Simulation summary

PBEsol on rescaled r2SCAN geometries gives a free-standing (110) nanofilm (thickness 0.69 nm) of cubic PtAl (space group P2_13) (12 atomic layers, both faces Al-terminated and cut 0.65 Å above the next Al/Pt layer, 300 K, current along [1-10]) (remark: not checked against measurements) a ballistic conductance per width of 4.98 G₀/nm, a ballistic conductance per cross-sectional area of 0.560 ×10¹⁵ S/m², a ratio to the bulk's ballistic conductance per area of 2.77 and a ratio to the bulk's conductivity (at the same constant relaxation time) of 1.96.
PBEsol on rescaled r2SCAN geometries predicts that a free-standing 1.84 nm thick (010) film of NiSi (space group Pnma) (11 atomic layers, with 3.5 F atoms/nm² adsorbed in an ordered layer on the top face, 300 K, current along [001]) (remark: not checked against measurements) has a ballistic conductance per width of 8.74 G₀/nm, a ballistic conductance per cross-sectional area of 0.370 ×10¹⁵ S/m², a ratio to the bulk's ballistic conductance per area of 0.723, a ratio to the bulk's conductivity (at the same constant relaxation time) of 0.445 and a ratio to the clean film's ballistic conductance (along the same crystal direction) of 0.801.
r2SCAN predicts that a free-standing 1.95 nm thick (100) film of IrAl (space group Pm-3m) (13 atomic layers, both faces Al-terminated, 300 K, current along [011]) (remark: not checked against measurements; the relaxation wasn't fully converged; magnetic here, unlike the bulk, perhaps spuriously) has a ballistic conductance per width of 8.15 G₀/nm, a ballistic conductance per cross-sectional area of 0.324 ×10¹⁵ S/m², a ratio to the bulk's ballistic conductance per area of 1.06, a ratio to the bulk's conductivity (at the same constant relaxation time) of 0.996 and a share of the ballistic conductance in the majority spin channel of 68 %.
r2SCAN gives a free-standing 0.63 nm thick (110) film of RhAl (space group Pm-3m) (3 atomic layers, 300 K, current along [1-10]) (remark: not checked against measurements) a ballistic conductance per width (Fermi level shifted by -0.2 eV) of 4.55 G₀/nm, a ballistic conductance per width (Fermi level shifted by -0.1 eV) of 5.04 G₀/nm, a ballistic conductance per width (Fermi level shifted by +0.1 eV) of 5.82 G₀/nm and a ballistic conductance per width (Fermi level shifted by +0.2 eV) of 6.74 G₀/nm.
RPBE on rescaled r2SCAN geometries predicts that a free-standing (100) nanofilm (thickness 0.44 nm) of orthorhombic Ru2Si (space group Pnma) (10 atomic layers, both faces Ru-terminated and cut 0.18 Å above the next Si layer, 300 K, current along [010]) (remark: not checked against measurements; functionals differ widely on its moments) has a ballistic conductance per width (Fermi level shifted by -0.2 eV) of 5.36 G₀/nm, a ballistic conductance per width (Fermi level shifted by -0.1 eV) of 5.38 G₀/nm, a ballistic conductance per width (Fermi level shifted by +0.1 eV) of 4.51 G₀/nm and a ballistic conductance per width (Fermi level shifted by +0.2 eV) of 3.80 G₀/nm.
PBEsol on rescaled r2SCAN geometries gives a free-standing (111) nanofilm (thickness 3.07 nm) of cubic Al3Sc (scandium trialuminide) (space group Pm-3m) (13 atomic layers, with 3.5 H atoms/nm² adsorbed in an ordered layer on the top face, 300 K, current along [1-21]) (remark: not checked against measurements) a ballistic conductance per width (Fermi level shifted by -0.2 eV) of 15.4 G₀/nm, a ballistic conductance per width (Fermi level shifted by -0.1 eV) of 13.6 G₀/nm, a ballistic conductance per width (Fermi level shifted by +0.1 eV) of 14.8 G₀/nm and a ballistic conductance per width (Fermi level shifted by +0.2 eV) of 14.5 G₀/nm.
PBEsol on rescaled r2SCAN geometries predicts that a free-standing (100) nanofilm (thickness 0.77 nm) of cubic Ir (iridium) (space group Fm-3m) (4 atomic layers, with 6.7 F atoms/nm² adsorbed in an ordered layer on the top face, 300 K, current along [011]) (remark: not checked against measurements) has a ballistic conductance per width (Fermi level shifted by -0.2 eV) of 14.3 G₀/nm, a ballistic conductance per width (Fermi level shifted by -0.1 eV) of 14.5 G₀/nm, a ballistic conductance per width (Fermi level shifted by +0.1 eV) of 13.7 G₀/nm and a ballistic conductance per width (Fermi level shifted by +0.2 eV) of 12.2 G₀/nm.
PBEsol on rescaled r2SCAN geometries predicts that a free-standing 0.75 nm thick (100) film of RuAl (space group Pm-3m) (5 atomic layers, both faces Al-terminated, with 5.6 O atoms/nm² adsorbed in an ordered layer on the top face, 300 K, current along [010]) (remark: not checked against measurements) has a ballistic conductance per width of 5.52 G₀/nm, a ballistic conductance per cross-sectional area of 0.575 ×10¹⁵ S/m², a ratio to the bulk's ballistic conductance per area of 0.449, a ratio to the bulk's conductivity (at the same constant relaxation time) of 0.330 and a ratio to the clean film's ballistic conductance (along the same crystal direction) of 1.13.
RPBE on rescaled r2SCAN geometries gives a free-standing 0.84 nm thick (10-10) film of MoP (space group P-6m2) (6 atomic layers, unlike faces with the top one P-terminated, with 9.7 F atoms/nm² adsorbed in an ordered layer on the top face, 300 K, current along [1-210]) (remark: not checked against measurements) a ballistic conductance per width of 7.49 G₀/nm, a ballistic conductance per cross-sectional area of 0.686 ×10¹⁵ S/m², a ratio to the bulk's ballistic conductance per area of 1.14, a ratio to the bulk's conductivity (at the same constant relaxation time) of 0.729 and a ratio to the clean film's ballistic conductance (along the same crystal direction) of 0.975.
r2SCAN gives a free-standing (10-10) nanofilm (thickness 0.76 nm) of hexagonal WC (tungsten carbide) (space group P-6m2) (6 atomic layers, unlike faces with the top one C-terminated, 300 K, current along [0001]) (remark: not checked against measurements; a lower magnetic state may have been missed; magnetic here, unlike the bulk, perhaps spuriously; functionals differ widely on its moments) a ballistic conductance per width of 8.81 G₀/nm, a ballistic conductance per cross-sectional area of 0.901 ×10¹⁵ S/m², a ratio to the bulk's ballistic conductance per area of 4.07, a ratio to the bulk's conductivity (at the same constant relaxation time) of 2.94 and a share of the ballistic conductance in the majority spin channel of 51 %.
PBEsol + non-self-consistent spin-orbit coupling on rescaled r2SCAN geometries predicts that a free-standing 1.32 nm thick (111) film of Rh (space group Fm-3m) (6 atomic layers, 300 K, current along [10-1]) (remark: not checked against measurements; functionals differ widely on its moments) has a ballistic conductance per width of 31.8 G₀/nm, a ballistic conductance per cross-sectional area of 1.88 ×10¹⁵ S/m², a ratio to the bulk's ballistic conductance per area of 0.823 and a ratio to the bulk's conductivity (at the same constant relaxation time) of 0.635.
r2SCAN predicts that a free-standing (110) nanofilm (thickness 1.84 nm) of tetragonal CuAl2 (copper dialuminide) (space group I4/mcm) (17 atomic layers, both faces Al-terminated and cut 1.35 Å above the next Al layer, with 4.9 N atoms/nm² adsorbed in an ordered layer on the top face, 300 K, current along [1-1-1]) (remark: not checked against measurements) has a ballistic conductance per width (Fermi level shifted by -0.2 eV) of 13.3 G₀/nm, a ballistic conductance per width (Fermi level shifted by -0.1 eV) of 12.6 G₀/nm, a ballistic conductance per width (Fermi level shifted by +0.1 eV) of 13.1 G₀/nm and a ballistic conductance per width (Fermi level shifted by +0.2 eV) of 12.8 G₀/nm.
PBEsol on rescaled r2SCAN geometries predicts that a free-standing (110) nanofilm (thickness 0.7 nm) of cubic Nb (niobium) (space group Im-3m) (3 atomic layers, 300 K, current along [1-1-1]) (remark: not checked against measurements) has a ballistic conductance per width (Fermi level shifted by -0.2 eV) of 13.7 G₀/nm, a ballistic conductance per width (Fermi level shifted by -0.1 eV) of 13.7 G₀/nm, a ballistic conductance per width (Fermi level shifted by +0.1 eV) of 13.6 G₀/nm and a ballistic conductance per width (Fermi level shifted by +0.2 eV) of 13.7 G₀/nm.
PBEsol + non-self-consistent spin-orbit coupling on rescaled r2SCAN geometries predicts that a free-standing 0.73 nm thick (111) film of Mo (space group Im-3m) (8 atomic layers, 300 K, current along [10-1]) (remark: not checked against measurements) has a ballistic conductance per width (Fermi level shifted by -0.2 eV) of 6.91 G₀/nm, a ballistic conductance per width (Fermi level shifted by -0.1 eV) of 6.99 G₀/nm, a ballistic conductance per width (Fermi level shifted by +0.1 eV) of 4.49 G₀/nm and a ballistic conductance per width (Fermi level shifted by +0.2 eV) of 4.59 G₀/nm.
PBEsol on rescaled r2SCAN geometries predicts that a free-standing (111) nanofilm (thickness 2.97 nm) of cubic CoSi2 (cobalt disilicide) (space group Fm-3m) (29 atomic layers, both faces Si-terminated and cut 1.53 Å above the next Si layer, 300 K, current along [1-21]) (remark: not checked against measurements) has a ballistic conductance per width of 29.1 G₀/nm, a ballistic conductance per cross-sectional area of 0.760 ×10¹⁵ S/m², a ratio to the bulk's ballistic conductance per area of 0.927 and a ratio to the bulk's conductivity (at the same constant relaxation time) of 0.743.
RPBE on rescaled r2SCAN geometries predicts that a free-standing (001) nanofilm (thickness 0.78 nm) of tetragonal MoSi2 (molybdenum disilicide) (space group I4/mmm) (6 atomic layers, both faces Si-terminated and cut 1.29 Å above the next Mo layer, with 9.7 Cl atoms/nm² adsorbed in an ordered layer on the top face, 300 K, current along [110]) (remark: not checked against measurements; the adsorbed atoms are so close that they probably repel and overlap) has a ballistic conductance per width (Fermi level shifted by -0.2 eV) of 4.65 G₀/nm, a ballistic conductance per width (Fermi level shifted by -0.1 eV) of 4.80 G₀/nm, a ballistic conductance per width (Fermi level shifted by +0.1 eV) of 7.36 G₀/nm and a ballistic conductance per width (Fermi level shifted by +0.2 eV) of 5.16 G₀/nm.
r2SCAN gives a free-standing 3.02 nm thick (0001) film of Os (space group P63/mmc) (14 atomic layers, 300 K, current along [11-20]) (remark: not checked against measurements) a ballistic conductance per width of 48.0 G₀/nm, a ballistic conductance per cross-sectional area of 1.23 ×10¹⁵ S/m², a ratio to the bulk's ballistic conductance per area of 1.05 and a ratio to the bulk's conductivity (at the same constant relaxation time) of 0.986.
r2SCAN gives a free-standing (111) nanofilm (thickness 1.15 nm) of cubic Al (aluminum) (space group Fm-3m) (5 atomic layers, with 7.3 O atoms/nm² adsorbed in an ordered layer on the top face, 300 K, current along [10-1]) (remark: not checked against measurements) a ballistic conductance per width (Fermi level shifted by -0.2 eV) of 12.1 G₀/nm, a ballistic conductance per width (Fermi level shifted by -0.1 eV) of 12.8 G₀/nm, a ballistic conductance per width (Fermi level shifted by +0.1 eV) of 13.1 G₀/nm and a ballistic conductance per width (Fermi level shifted by +0.2 eV) of 13.5 G₀/nm.
PBEsol on rescaled r2SCAN geometries predicts that a free-standing (110) nanofilm (thickness 1.21 nm) of cubic NiAl (nickel monoaluminide) (space group Pm-3m) (6 atomic layers, with 8.6 H atoms/nm² adsorbed in an ordered layer on the top face, 300 K, current along [1-10]) (remark: not checked against measurements) has a ballistic conductance per width (Fermi level shifted by -0.2 eV) of 10.1 G₀/nm, a ballistic conductance per width (Fermi level shifted by -0.1 eV) of 10.8 G₀/nm, a ballistic conductance per width (Fermi level shifted by +0.1 eV) of 11.8 G₀/nm and a ballistic conductance per width (Fermi level shifted by +0.2 eV) of 11.8 G₀/nm.
r2SCAN gives a free-standing (100) nanofilm (thickness 1.24 nm) of cubic Au (gold) (space group Fm-3m) (6 atomic layers, 300 K, current along [001]) (remark: not checked against measurements) a ballistic conductance per width (Fermi level shifted by -0.2 eV) of 12.7 G₀/nm, a ballistic conductance per width (Fermi level shifted by -0.1 eV) of 12.7 G₀/nm, a ballistic conductance per width (Fermi level shifted by +0.1 eV) of 13.1 G₀/nm and a ballistic conductance per width (Fermi level shifted by +0.2 eV) of 13.2 G₀/nm.
r2SCAN predicts that a free-standing (110) nanofilm (thickness 0.45 nm) of cubic W (tungsten) (space group Im-3m) (2 atomic layers, 300 K, current along [1-1-1]) (remark: not checked against measurements) has a ballistic conductance per width (Fermi level shifted by -0.2 eV) of 8.42 G₀/nm, a ballistic conductance per width (Fermi level shifted by -0.1 eV) of 8.20 G₀/nm, a ballistic conductance per width (Fermi level shifted by +0.1 eV) of 8.26 G₀/nm and a ballistic conductance per width (Fermi level shifted by +0.2 eV) of 8.22 G₀/nm.
RPBE on rescaled r2SCAN geometries predicts that a free-standing 0.76 nm thick (110) film of Cu (space group Fm-3m) (6 atomic layers, with 5.5 F atoms/nm² adsorbed in an ordered layer on the top face, 300 K, current along [001]) (remark: not checked against measurements) has a ballistic conductance per width (Fermi level shifted by -0.2 eV) of 6.62 G₀/nm, a ballistic conductance per width (Fermi level shifted by -0.1 eV) of 7.21 G₀/nm, a ballistic conductance per width (Fermi level shifted by +0.1 eV) of 8.15 G₀/nm and a ballistic conductance per width (Fermi level shifted by +0.2 eV) of 7.38 G₀/nm.
PBEsol + non-self-consistent spin-orbit coupling on rescaled r2SCAN geometries predicts that a free-standing (100) nanofilm (thickness 0.62 nm) of cubic Ag (silver) (space group Fm-3m) (3 atomic layers, 300 K, current along [001]) (remark: not checked against measurements) has a ballistic conductance per width (Fermi level shifted by -0.2 eV) of 6.65 G₀/nm, a ballistic conductance per width (Fermi level shifted by -0.1 eV) of 6.88 G₀/nm, a ballistic conductance per width (Fermi level shifted by +0.1 eV) of 7.49 G₀/nm and a ballistic conductance per width (Fermi level shifted by +0.2 eV) of 7.57 G₀/nm.
r2SCAN gives a free-standing (0001) nanofilm (thickness 0.84 nm) of hexagonal VSi2 (vanadium disilicide) (space group P6_222) (4 atomic layers, 300 K, current along [10-10]) (remark: not checked against measurements; magnetic here, unlike the bulk, perhaps spuriously) a ballistic conductance per width (Fermi level shifted by -0.2 eV) of 2.98 G₀/nm, a ballistic conductance per width (Fermi level shifted by -0.1 eV) of 2.64 G₀/nm, a ballistic conductance per width (Fermi level shifted by +0.1 eV) of 3.60 G₀/nm and a ballistic conductance per width (Fermi level shifted by +0.2 eV) of 4.87 G₀/nm.